Within rev-vdW-DF2, the band of the bend of CH bonded to two C and Ru (the 5th highest in wavenumber of 6 such; 2 modes per cell) at the reacting site after the step RuCp2 → Ru(C5H5)* + C5H5* on clean Ir(111) (supercell cross-section 1.0 nm²) (remark: not checked against measurements; the product may have lower forms) is found to have an out-of-plane IR intensity per cell of 0.1 km/mol. Within HSE06 ΔSCF on r2SCAN geometries, a Ga atom (neighbours O at 1.82, 1.89 and 1.90 Å; H at 1.56 Å; nearest metal Zn at 2.83 Å; 1.56 Å from the defect) at interstitial H (charge -1; as H on metal; nearest metals Ga at 1.6 Å, Ga at 2.4 Å, Zn at 3.0 Å, Zn at 3.2 Å and Zn at 3.3 Å) in amorphous Ga-Zn oxide (Ga:Zn = 1:2) (remark: not checked against measurements; a learned potential made the glass; usually not the lowest form at this charge; includes a lasting rearrangement of the glass; without the cell's charged background, about 0.2 eV higher per unit of positive charge) is found to have a ΔBE(Ga 2p) relative to the Ga mean in the defect-free film of -0.25 eV.